Simulation summary

r²SCAN predicts that a Ga atom (neighbours O at 1.82, 1.86 and 1.94 Å; H at 1.62 Å; nearest metal Ga at 2.94 Å; 1.62 Å from the defect) at interstitial H (charge -1; as H on metal; nearest metals Ga at 1.6 Å, Zn at 1.8 Å, Ga at 3.0 Å, Zn at 3.2 Å and Ga at 3.3 Å) in low-density amorphous structure of InGaZnO4 at 5.24 grams per cubic centimetre (remark: such values missed their lab check; a learned potential made the glass; usually not the lowest form at this charge) has a C_Q(⁷¹Ga) of 32.3 MHz and an EFG asymmetry parameter η of 0.18.